First-principles data

Within r2SCAN, Sr3Ni4As4 (#12) (spin-orbit: if heavy) is found to have an electrical resistivity of a square nanowire 8 nm wide at 300 K (r2SCAN, with any SOC correction) of 69.2 μΩ cm.
Mo2C (#162) was studied in r2SCAN, where its electrical resistivity of a square nanowire 8 nm wide at 300 K (r2SCAN, with any SOC correction) equals 58.7 μΩ cm, its electron transport relaxation time τ_tr at 300 K (Drude model, r2SCAN, incl. any SOC correction) equals 4.6 fs, its phonon-limited resistivity at 77 K from the Ziman formula (r2SCAN, including any spin-orbit correction) equals 6.64 μΩ cm, its plasma frequency (r2SCAN, with any SOC correction) equals 4.70 eV, its temperature coefficient of the phonon-limited resistivity at 300 K (r2SCAN, with any spin-orbit correction) equals 0.391 % per K and its maximum-to-minimum directional resistivity ratio equals 1.03.
MAX-phase Ti2GaN was studied in r2SCAN, where its electrical resistivity of a square nanowire 8 nm wide at 300 K (r2SCAN, with any SOC correction) equals 34.5 μΩ cm, its electron transport relaxation time τ_tr at 300 K (Drude model, r2SCAN, incl. any SOC correction) equals 15.7 fs, its phonon-limited resistivity at 77 K from the Ziman formula (r2SCAN, including any spin-orbit correction) equals 2.10 μΩ cm, its plasma frequency (r2SCAN, with any SOC correction) equals 3.77 eV, its temperature coefficient of resistivity (TCR) due to electron-phonon scattering at 300 K equals 0.422 % per K and its r2SCAN electrical resistivity anisotropy ratio (max/min, including any SOC correction) equals 1.15.
Within r2SCAN, YB (R-3m) is found to have an electrical resistivity of a square nanowire 8 nm wide at 300 K (r2SCAN, with any SOC correction) of 47.0 μΩ cm, an electron transport relaxation time τ_tr at 300 K (Drude model, r2SCAN, incl. any SOC correction) of 6.6 fs, a Ziman resistivity ρ_e-ph at T = 77 K of 5.55 μΩ cm, a plasma frequency (r2SCAN, with any SOC correction) of 4.16 eV, a temperature coefficient of the phonon-limited resistivity at 300 K (r2SCAN, with any spin-orbit correction) of 0.399 % per K and a r2SCAN electrical resistivity anisotropy ratio (max/min, including any SOC correction) of 1.53.
Zr4N5 (#12) was studied in r2SCAN, where its electrical resistivity of a square nanowire 8 nm wide at 300 K (r2SCAN, with any SOC correction) equals 69.5 μΩ cm, its electron transport relaxation time τ_tr at 300 K (Drude model, r2SCAN, incl. any SOC correction) equals 7.3 fs, its phonon-limited resistivity at 77 K from the Ziman formula (r2SCAN, including any spin-orbit correction) equals 6.90 μΩ cm, its plasma frequency (r2SCAN, with any SOC correction) equals 2.76 eV, its temperature coefficient of the phonon-limited resistivity at 300 K (r2SCAN, with any spin-orbit correction) equals 0.457 % per K and its r2SCAN electrical resistivity anisotropy ratio (max/min, including any SOC correction) equals 4.78.
Within r2SCAN, Zr4Cu3 (#139) is found to have an electrical resistivity of a square nanowire 8 nm wide at 300 K (r2SCAN, with any SOC correction) of 46.0 μΩ cm, an electron transport relaxation time τ_tr at 300 K (Drude model, r2SCAN, incl. any SOC correction) of 7.9 fs, a phonon-limited resistivity at 77 K from the Ziman formula (r2SCAN, including any spin-orbit correction) of 7.48 μΩ cm, a plasma frequency (r2SCAN, with any SOC correction) of 3.92 eV, a temperature coefficient of the phonon-limited resistivity at 300 K (r2SCAN, with any spin-orbit correction) of 0.352 % per K and a maximum-to-minimum directional resistivity ratio of 1.73.
Within r2SCAN, Ti3GaN (Cmcm) is found to have an electrical resistivity of a square nanowire 8 nm wide at 300 K (r2SCAN, with any SOC correction) of 20.6 μΩ cm, an electron transport relaxation time τ_tr at 300 K (Drude model, r2SCAN, incl. any SOC correction) of 11.7 fs, a Ziman resistivity ρ_e-ph at T = 77 K of 2.72 μΩ cm, a plasma frequency (r2SCAN, with any SOC correction) of 3.73 eV, a temperature coefficient of the phonon-limited resistivity at 300 K (r2SCAN, with any spin-orbit correction) of 0.410 % per K and a r2SCAN electrical resistivity anisotropy ratio (max/min, including any SOC correction) of 6.72.
Within r2SCAN, SrPd4As2 (#65) (spin-orbit: if heavy) is found to have an electrical resistivity of a square nanowire 8 nm wide at 300 K (r2SCAN, with any SOC correction) of 58.4 μΩ cm.
ScTi2N2 (#71) was studied in r2SCAN, where its electrical resistivity of a square nanowire 8 nm wide at 300 K (r2SCAN, with any SOC correction) equals 35.7 μΩ cm, its Drude scattering time τ at 300 K equals 11.56 fs, its phonon-limited resistivity at 77 K from the Ziman formula (r2SCAN, including any spin-orbit correction) equals 1.37 μΩ cm, its ħω_p (r²SCAN) equals 3.98 eV, its temperature coefficient of the phonon-limited resistivity at 300 K (r2SCAN, with any spin-orbit correction) equals 0.473 % per K and its r2SCAN electrical resistivity anisotropy ratio (max/min, including any SOC correction) equals 1.35.
Within r2SCAN, Ca2N (#166) is found to have an electrical resistivity of a square nanowire 8 nm wide at 300 K (r2SCAN, with any SOC correction) of 26.2 μΩ cm, an electron transport relaxation time τ_tr at 300 K (Drude model, r2SCAN, incl. any SOC correction) of 62.7 fs, a phonon-limited resistivity at 77 K from the Ziman formula (r2SCAN, including any spin-orbit correction) of 0.88 μΩ cm, a plasma frequency (r2SCAN, with any SOC correction) of 2.82 eV, a temperature coefficient of the phonon-limited resistivity at 300 K (r2SCAN, with any spin-orbit correction) of 0.410 % per K and a maximum-to-minimum directional resistivity ratio of 21.33.
YB2C2 (#127) was studied in r2SCAN, where its electrical resistivity of a square nanowire 8 nm wide at 300 K (r2SCAN, with any SOC correction) equals 34.7 μΩ cm, its Drude scattering time τ at 300 K equals 10.6 fs, its phonon-limited resistivity at 77 K from the Ziman formula (r2SCAN, including any spin-orbit correction) equals 1.11 μΩ cm, its ħω_p (r²SCAN) equals 5.22 eV, its temperature coefficient of the phonon-limited resistivity at 300 K (r2SCAN, with any spin-orbit correction) equals 0.482 % per K and its r2SCAN electrical resistivity anisotropy ratio (max/min, including any SOC correction) equals 1.03.
Nb2BC (#63) was studied in r2SCAN, where its electrical resistivity of a square nanowire 8 nm wide at 300 K (r2SCAN, with any SOC correction) equals 37.7 μΩ cm, its electron transport relaxation time τ_tr at 300 K (Drude model, r2SCAN, incl. any SOC correction) equals 7.5 fs, its phonon-limited resistivity at 77 K from the Ziman formula (r2SCAN, including any spin-orbit correction) equals 3.31 μΩ cm, its plasma frequency (r2SCAN, with any SOC correction) equals 4.78 eV, its temperature coefficient of the phonon-limited resistivity at 300 K (r2SCAN, with any spin-orbit correction) equals 0.414 % per K and its r2SCAN electrical resistivity anisotropy ratio (max/min, including any SOC correction) equals 1.32.
Within r2SCAN, La3CoZn (C2/m) is found to have an electrical resistivity of a square nanowire 8 nm wide at 300 K (r2SCAN, with any SOC correction) of 185.2 μΩ cm, an electron transport relaxation time τ_tr at 300 K (Drude model, r2SCAN, incl. any SOC correction) of 6.0 fs, a phonon-limited resistivity at 77 K from the Ziman formula (r2SCAN, including any spin-orbit correction) of 39.58 μΩ cm, a plasma frequency (r2SCAN, with any SOC correction) of 2.14 eV, a temperature coefficient of the phonon-limited resistivity at 300 K (r2SCAN, with any spin-orbit correction) of 0.340 % per K and a r2SCAN electrical resistivity anisotropy ratio (max/min, including any SOC correction) of 1.62.
Within r2SCAN, Sc3RhZn2 (#65) is found to have an electrical resistivity of a square nanowire 8 nm wide at 300 K (r2SCAN, with any SOC correction) of 21.4 μΩ cm, an electron transport relaxation time τ_tr at 300 K (Drude model, r2SCAN, incl. any SOC correction) of 11.4 fs, a phonon-limited resistivity at 77 K from the Ziman formula (r2SCAN, including any spin-orbit correction) of 3.73 μΩ cm, a plasma frequency (r2SCAN, with any SOC correction) of 4.35 eV, a temperature coefficient of resistivity (TCR) due to electron-phonon scattering at 300 K of 0.361 % per K and a r2SCAN electrical resistivity anisotropy ratio (max/min, including any SOC correction) of 2.29.
V4C3H (#166) was studied in r2SCAN, where its electrical resistivity of a square nanowire 8 nm wide at 300 K (r2SCAN, with any SOC correction) equals 33.0 μΩ cm, its electron transport relaxation time τ_tr at 300 K (Drude model, r2SCAN, incl. any SOC correction) equals 25.2 fs, its phonon-limited resistivity at 77 K from the Ziman formula (r2SCAN, including any spin-orbit correction) equals 1.26 μΩ cm, its plasma frequency (r2SCAN, with any SOC correction) equals 2.87 eV, its temperature coefficient of the phonon-limited resistivity at 300 K (r2SCAN, with any spin-orbit correction) equals 0.471 % per K and its r2SCAN electrical resistivity anisotropy ratio (max/min, including any SOC correction) equals 2.88.
Zr5In2C3 (#166) was studied in r2SCAN, where its electrical resistivity of a square nanowire 8 nm wide at 300 K (r2SCAN, with any SOC correction) equals 24.5 μΩ cm, its electron transport relaxation time τ_tr at 300 K (Drude model, r2SCAN, incl. any SOC correction) equals 20.6 fs, its phonon-limited resistivity at 77 K from the Ziman formula (r2SCAN, including any spin-orbit correction) equals 2.51 μΩ cm, its plasma frequency (r2SCAN, with any SOC correction) equals 3.55 eV, its temperature coefficient of the phonon-limited resistivity at 300 K (r2SCAN, with any spin-orbit correction) equals 0.400 % per K and its maximum-to-minimum directional resistivity ratio equals 8.62.